First-principles data

Compound	Case	Method	Remark	Nuclear quadrupole interaction constant C_Q(¹¹⁵In) [MHz]
reduced-density amorphous InGaZnO4 (ρ = 5.24 g cm⁻³)	In atom (bonded to 5 O; 3.61 Å from the defect) at an O vacancy holding one H (charge -1; as H on metal; the missing O was bonded to 1 In, 1 Ga and 1 Zn; nearest metals Ga at 1.7 Å, Zn at 1.9 Å, Zn at 2.9 Å, In at 3.2 Å and In at 3.6 Å)	HSE06 on r2SCAN geometries	such values missed their lab check, which had only other elements; a learned potential made the glass; it may ionize in a larger cell; metals trap two of the electrons, and in HSE06 such forms are almost never as stable as charge +1	243